Computed values

At the DFT-PBEsol level, the (110) surface of KBaHgSb (space group F-43m) (8.7 Å film) shows an ionization potential (IP) of 3.12 eV.
According to r²SCAN+rVV10, the (100) surface of K3H2F (space group Immm, no. 71) (3.9 Å film) has an ionization potential (IP) of 3.78 eV.
According to DFT-HSE06, the (11-20) surface of BaMgAsH (space group P3m1) (6.8 Å film) has an ionization potential (IP) of 4.43 eV.
At the TASK level, an isolated sheet of ordered GaTe0.5Se0.5 (space group Pnma, no. 62) (2 layers) shows an ionization potential (IP) of 5.37 eV.
At the r²SCAN+SOC level, the (010) surface of TlLi2Cl3 (space group Immm, no. 71) (12.8 Å film) shows an ionization potential (IP) of 6.63 eV.
According to DFT-HSE06, a (010) slab of FeSr2BaO5 (about 12 Å thick (on the ordered crystal's own axes), with S for the outermost O) (remark: doubtful) has an ionization potential (IP) of 4.45 eV.
According to N12-SX, Cu_S^{0} in a sheet of CrCu2S4 (28-atom cell) (remark: doubtful) has an ionization potential (IP) of 5.66 eV.
According to mTASK, the (001) surface of Li2O (space group P42/mnm, no. 136) (9.2 Å film) has an ionization potential (IP) of 4.63 eV.
According to DFT-PBEsol, the (010) surface of ordered PbS0.4Se0.2Te0.4 (space group C2/m, no. 12) (8.7 Å film) has an ionization potential (IP) of 4.69 eV.
At the vdW-DF2 level, the (001) surface of MnMgF4 (space group C2/c, no. 15) (7.3 Å film) shows an ionization potential (IP) of 6.23 eV.
According to DFT (LDA), the (010) surface of GaAuSe2 (space group Pna21, no. 33) (4.3 Å film) has an ionization potential (IP) of 6.02 eV.
At the DFT-HSE06 level, the (100) surface of PdF4 (space group Fdd2, no. 43) (11.5 Å film) shows an ionization potential (IP) of 10.15 eV.
At the WC level, the (001) surface of AlSiP3 (space group Pnma, no. 62) (9.1 Å film) shows an ionization potential (IP) of 5.06 eV.
At the DFT-PBEsol level, the (11-20) surface of ordered NaNbSe1.5S0.5 (space group P3m1, no. 156) (5.2 Å film) shows an ionization potential (IP) of 4.18 eV.
According to DFT-r2SCAN, the (010) surface of LaMoO4 (space group C2/c) (5.7 Å film) has an ionization potential (IP) of 3.59 eV.
According to r²SCAN+D3(BJ)-ATM+SOC, the (11-20) surface of CuAuBa2As2 (space group P-6m2, no. 187) (4.4 Å film) has an ionization potential (IP) of 3.07 eV.